Computed values

According to r2SCAN ΔSCF, the O_i-Sc_Si complex in 4H-carborundum (4H polytype, charge -1, on the Si site with 4 C at 1.88 to 1.89 Å and the C site with 4 Si at 1.89 Å, atom: O with 1 C at 1.41 Å, 1 Si at 1.61 Å and 1 Sc at 2.00 Å, part of the defect) (remark: such values missed their lab check) has an O 1s BE shift referenced to the oxygen-on-carbon defect with charge +2 of -2.50 eV, an O 1s initial-state CLS vs. O_C (q = +2) of -3.39 eV and a final-state relaxation contribution to the O 1s BE shift (reference: O on the C sublattice at charge +2) of 0.89 eV.
At the HSE06 ΔSCF on r2SCAN+rVV10 geometries level, an O atom (in C5H7NiO2; bonded to C and Ni; one of 2 alike) of the adsorbed product of the step O-H* + Ni(acac)2 → O-Ni(acac)* + Hacac on OH-terminated α-cristobalite SiO2(101) bearing 4.9 single Si–OH groups per square nanometer (coverage 0.61 per nm²) (remark: not checked against measurements; the product may have lower forms) shows a core-level O 1s binding-energy shift (relative to O bonded to C and Ni in gaseous Ni(acac)2) of 0.50 eV.
At the r2SCAN ΔSCF level, an O atom (of a hydroxyl; neighbours Zn at 1.98 Å (which has 4 O), In at 2.10 Å (5 O); H at 0.973 Å; 0.97 Å from the defect) at interstitial H (charge +1; as a hydroxyl; nearest metals Zn at 2.4 Å, In at 2.6 Å, In at 2.7 Å, In at 2.8 Å and In at 3.4 Å) in amorphous In-Ga-Zn oxide (In:Ga:Zn = 3:1:1) (remark: a learned potential made the glass; without the cell's charged background, about 0.2 eV higher per unit of positive charge) shows a core-electron binding energy shift ΔCEBE of O 1s from the O mean in the defect-free film of 1.57 eV.
At the r2SCAN ΔSCF on HSE06 geometries level, an added O atom (bonded to 3 Ga at 1.92 to 1.95 Å; 1.4 Å into the GaN from the interface at the Ga face (0001) of GaN) at an N vacancy with added O (charge -1; 1.4 Å into the GaN from the interface at the Ga face (0001) of GaN) in a stack of SiO2 on polar-face GaN (remark: atoms' shifts narrowly missed their lab check; one small model of the interface; includes this model's interface dipole) shows a core-level shift (CLS) of O 1s from its mean binding energy inside the pristine (defect-free) amorphous SiO2 of -1.07 eV.
At the HSE06 ΔSCF on r2SCAN geometries level, an O atom (neighbours Ga at 1.86 Å (which has 4 O), Ga at 1.89 Å (4 O), In at 2.17 Å (6 O)) in amorphous In-Ga oxide (In:Ga = 1:2) (defect-free, quenched sample 7) (remark: not checked against measurements; a learned potential made the glass) shows a core-electron binding energy shift ΔCEBE of O 1s from the O mean in the defect-free film of 0.07 eV.
At the HSE06 ΔSCF on r2SCAN geometries level, an O atom (neighbours Ga at 1.79 Å (which has 4 O), Ga at 1.95 Å (5 O), Zn at 1.97 Å (4 O)) in a-In–Ga–Zn–O with cation ratio In:Ga:Zn = 1:4:1 (defect-free, quenched sample 6) (remark: not checked against measurements; a learned potential made the glass) shows a core-electron binding energy shift ΔCEBE of O 1s from the O mean in the defect-free film of -0.32 eV.
According to LAK ΔSCF on r2SCAN geometries, an O atom (neighbours Zn at 2.01 Å (which has 4 O), Zn at 2.01 Å (4 O), Zn at 2.02 Å (4 O), Zn at 2.06 Å (4 O)) in amorphous GaZnO_x (Ga/Zn = 1/5) (defect-free, quenched sample 4) (remark: not checked against measurements; a learned potential made the glass) has a core-electron binding energy shift ΔCEBE of O 1s from the O mean in the defect-free film of 0.12 eV.
At the LAK ΔSCF on r2SCAN geometries level, an O atom (neighbours Ga at 1.99 Å (which has 6 O), In at 2.22 Å (4 O), In at 2.23 Å (6 O), In at 2.36 Å (4 O); 2.64 Å from the defect) at interstitial H (charge -1; as H on metal; nearest metals In at 1.8 Å, In at 2.0 Å, Ga at 2.4 Å, Ga at 3.3 Å and Ga at 3.6 Å) in amorphous InGaO_x (In/Ga = 2/1) (remark: not checked against measurements; a learned potential made the glass; usually not the lowest form at this charge; without the cell's charged background, about 0.2 eV higher per unit of positive charge) shows a core-electron binding energy shift ΔCEBE of O 1s from the O mean in the defect-free film of -0.75 eV.
At the LAK ΔSCF on r2SCAN geometries level, an O atom (neighbours In at 2.06 Å (which has 6 O), In at 2.07 Å (6 O), In at 2.20 Å (6 O)) in amorphous InZnO_x (In/Zn = 5/1) (defect-free, quenched sample 3) (remark: not checked against measurements; a learned potential made the glass) shows a core-electron binding energy shift ΔCEBE of O 1s from the O mean in the defect-free film of -0.49 eV.
At the r2SCAN ΔSCF level, an O atom (neighbours Ga at 1.93 Å (which has 5 O), Ga at 1.96 Å (4 O), In at 2.10 Å (6 O), In at 2.28 Å (6 O); 3.58 Å from the defect) at an O vacancy (charge +2; the missing O was bonded to 3 Ga; nearest metals Ga at 1.6 Å, Ga at 2.4 Å, Ga at 3.1 Å, In at 3.3 Å and Ga at 3.6 Å) in amorphous InGaO_x (In/Ga = 1/5) (remark: not checked against measurements; a learned potential made the glass; includes a lasting rearrangement of the glass; without the cell's charged background, about 0.2 eV higher per unit of positive charge) shows a core-electron binding energy shift ΔCEBE of O 1s from the O mean in the defect-free film of 0.19 eV.
At the r2SCAN ΔSCF level, the H_i-Si_Hf complex in hafnium(IV) silicate in I41/amd (charge -1, atom: O with 1 Si at 1.58 Å and 1 Hf at 2.06 Å, 1.8 Å from the defect) (remark: such values missed their lab check) shows an EB(O 1s) − EB(O 1s, perfect crystal) of -1.64 eV, an initial-state component of the oxygen 1s XPS chemical shift, referenced to the defect-free host of -1.66 eV and a core-hole screening component of the oxygen 1s XPS chemical shift vs. the defect-free crystal of 0.02 eV.
At the LAK ΔSCF on r2SCAN geometries level, a hydroxyl's O at interstitial H (charge +1) in a-In–Ga–Zn–O with cation ratio In:Ga:Zn = 2:1:1 (remark: a learned potential made the glass; without the cell's charged background, about 0.2 eV higher per unit of positive charge; some sites aren't minima in HSE06; some sites include a lasting rearrangement of the glass) shows a mean O 1s binding energy of 33 sites minus that of all O atoms in the defect-free film of 1.74 eV, an O 1s BE shift vs. the defect-free film's O mean (lowest of 33 sites) of 0.87 eV, an O 1s core-level shift (CLS) from the mean O 1s BE of the defect-free film, maximum across 33 sites of 2.44 eV, a mean core-level binding-energy shift ΔEB of O 1s (7 sites bonded to 2 In and 1 Zn, zero at the O average of the defect-free film) of 1.63 eV and an O 1s BE shift vs. the defect-free film's O mean (average of the 8 sites with 3 In as bonded neighbors) of 1.85 eV.
At the PBEsol ΔSCF on r2SCAN geometries level, the N_O-Al_La complex in A-lanthanum(III) oxide (charge -1, on the O site with 4 La at 2.37 to 2.45 Å, atom: O with 1 Al at 1.82 Å and 3 La at 2.52 to 2.61 Å, 1.8 Å from the defect) (remark: such values missed their lab check) shows a ΔEB(O 1s) relative to the same site in the perfect lattice of 0.12 eV and an O 1s BE shift referenced to the mean over O sites in the pristine host of 0.25 eV.
According to r2SCAN ΔSCF on r2SCAN+rVV10 geometries, an O atom (in C11H10Co2O5; bonded to C, and to 2 Mo of the surface) of the adsorbed product of the step CCTBA → CO* + C11H10Co2O5* (CCTBA dissociates at its Co-C bond) on Mo(110) (clean surface) (coverage 0.89 per nm²) (remark: not checked against measurements; the product may have lower forms) has a ΔEB(O 1s) + Φ(adsorbate-free surface), relative to gaseous Co2(CO)6(HC≡CtBu), O bonded to C of -3.61 eV, an initial-state part of the O 1s shift (relative to O bonded to C in gaseous CCTBA, after adding the adsorbate-free surface's work function) of -0.58 eV and a final-state (screening) part of the O 1s shift (relative to O bonded to C in gaseous CCTBA, after adding the adsorbate-free surface's work function) of -3.03 eV.
According to r2SCAN ΔSCF, the O_As-Be_Ga complex in zinc blende gallium monoarsenide in F-43m (charge 0, atom: O with 3 Ga at 2.01 Å, part of the defect) (remark: such values missed their lab check; one k-point can split like atoms by about 0.3 eV) has an O 1s BE shift referenced to the oxygen-on-arsenic defect with charge +1 of -0.20 eV, an O 1s initial-state CLS vs. O_As (q = +1) of -0.27 eV and a final-state relaxation contribution to the O 1s BE shift (reference: O on the As sublattice at charge +1) of 0.07 eV.
At the r2SCAN ΔSCF level, an O atom (neighbours Ga at 1.87 Å (which has 4 O), Ga at 1.96 Å (5 O), Ga at 2.00 Å (4 O), Ga at 2.25 Å (5 O); 2.92 Å from the defect) at an O vacancy (charge +2; the missing O was bonded to 3 Ga; nearest metals Ga at 2.3 Å, Ga at 2.3 Å, Ga at 2.9 Å, Ga at 3.0 Å and Zn at 3.3 Å) in amorphous GaZnO_x (Ga/Zn = 5/1) (remark: not checked against measurements; a learned potential made the glass; includes a lasting rearrangement of the glass; without the cell's charged background, about 0.2 eV higher per unit of positive charge) shows a core-electron binding energy shift ΔCEBE of O 1s from the O mean in the defect-free film of 0.79 eV.
At the r2SCAN ΔSCF level, an O atom (neighbours Zn at 1.93 Å (which has 4 O), Ga at 1.95 Å (4 O), Zn at 2.07 Å (4 O), Zn at 2.16 Å (4 O)) in amorphous GaZnO_x (Ga/Zn = 1/1) (defect-free, quenched sample 8) (remark: not checked against measurements; a learned potential made the glass) shows a core-electron binding energy shift ΔCEBE of O 1s from the O mean in the defect-free film of 0.14 eV.
According to LAK ΔSCF on r2SCAN geometries, an O atom (neighbours Zn at 2.02 Å (which has 4 O), In at 2.10 Å (5 O), In at 2.25 Å (6 O), In at 2.28 Å (6 O); 2.65 Å from the defect) at an O vacancy holding one H (charge +1; as H on metal; the missing O was bonded to 3 In and 1 Zn; nearest metals In at 2.0 Å, Zn at 2.2 Å, In at 2.2 Å, In at 2.7 Å and Zn at 3.3 Å) in amorphous InZnO_x (In/Zn = 2/1) (remark: not checked against measurements; a learned potential made the glass; without the cell's charged background, about 0.2 eV higher per unit of positive charge) has a core-electron binding energy shift ΔCEBE of O 1s from the O mean in the defect-free film of 0.41 eV.
According to HSE06 ΔSCF on r2SCAN geometries, an O atom (neighbours Ga at 1.96 Å (which has 4 O), Ga at 2.00 Å (4 O), In at 2.15 Å (5 O), In at 2.23 Å (6 O); 2.98 Å from the defect) at an O vacancy (charge +2; the missing O was bonded to 1 In and 2 Ga; nearest metals In at 2.2 Å, Ga at 2.4 Å, Ga at 2.8 Å, In at 2.9 Å and In at 3.4 Å) in amorphous InGaO_x (In/Ga = 1/1) (remark: not checked against measurements; a learned potential made the glass; includes a lasting rearrangement of the glass; without the cell's charged background, about 0.2 eV higher per unit of positive charge) has a core-electron binding energy shift ΔCEBE of O 1s from the O mean in the defect-free film of 1.10 eV.
According to r2SCAN ΔSCF on HSE06 geometries, an O atom (bonded to 1 Zn at 1.98 Å and 2 Hf at 1.98 to 2.08 Å; 2.8 Å from the defect's centre; 1.0 Å into the amorphous HfO2 from the interface) at an O vacancy with added 2 F (charge 0; 1.4 Å into the amorphous InGa3Zn2O8 from the interface) in a stack of HfO2 on InGa3Zn2O8 (both amorphous) (remark: atoms' shifts narrowly missed their lab check; one small model of the interface; includes a wider rearrangement of the stack) has a core-level shift (CLS) of O 1s from its mean binding energy inside the pristine (defect-free) amorphous HfO2 of 0.00 eV.
According to r2SCAN ΔSCF on r2SCAN+rVV10 geometries, an O atom (in Cl2MoO2; bonded to Mo, and to 2 Ti of the surface) of reacted MoO2Cl2 (turned into Cl2FMoO2 (with F from the slab, on F and Ti)) on fluorinated anatase TiO2(101), with 5.2 terminal F and 5.2 bridging F per nm² (coverage 0.86 per nm²) (remark: not checked against measurements; other products may be lower) has an O 1s XPS chemical shift referenced to the O atom bonded to Mo in the free MoO2Cl2 molecule of -0.92 eV, an initial-state component of the O 1s binding energy shift with respect to O bound to Mo in gaseous MoO2Cl2 of 0.82 eV and a final-state term of ΔBE(O 1s) vs. gas-phase MoO2Cl2 (reference O bonded to Mo) of -1.74 eV.
At the PBEsol ΔSCF on HSE06 geometries level, an added O atom (bonded to 1 O at 1.45 Å and 1 Al at 1.81 Å with an angle of 96°; 4.1 Å into the amorphous Al2O3 from the interface) at interstitial O (charge 0; 4.1 Å into the amorphous Al2O3 from the interface) in a stack of orthorhombic Hf0.5Zr0.5O2(100)/amorphous Al2O3 stack (remark: atoms' shifts narrowly missed their lab check; one small model of the interface; the alloy is an ordered stand-in; a lower structure may be missing; includes this model's interface dipole) shows an O 1s XPS shift relative to the mean line of pristine orthorhombic Hf0.5Zr0.5O2 of 2.14 eV, an O 1s initial-state shift relative to the mean line in orthorhombic-phase Hf0.5Zr0.5O2 without the defect of 1.41 eV and a final-state relaxation contribution to the O 1s binding energy shift relative to the average for atoms inside pristine orthorhombic Hf0.5Zr0.5O2 of 0.73 eV.
At the HSE06 ΔSCF level, an O atom (bonded to 3 Al at 1.75 to 2.01 Å; 3.2 Å from the defect's centre; 3.0 Å into the amorphous Al2O3 from the interface) at an O vacancy with added S (charge +2; 5.6 Å into the amorphous Al2O3 from the interface) in a stack of Al2O3 on InGaZnO4 (both amorphous) (remark: atoms' shifts narrowly missed their lab check; one small model of the interface; includes a wider rearrangement of the stack) shows a core-level shift (CLS) of O 1s from its mean binding energy inside the pristine (defect-free) amorphous Al2O3 of 0.32 eV.
At the HSE06 ΔSCF on r2SCAN+rVV10 geometries level, an O atom (in C5HF6O2; bonded to C, and to Hf of the surface) of reacted hexafluoroacetylacetone (enol) (split into C5HF6O2 (on Hf and O) and H (on O)) on bare m-HfO2(001) surface (coverage 0.95 per nm²) (remark: not checked against measurements; the surface is metastable, as it has a lower form; other products may be lower) shows an O 1s binding energy shift with respect to O bonded to C in Hhfac vapor of -1.98 eV.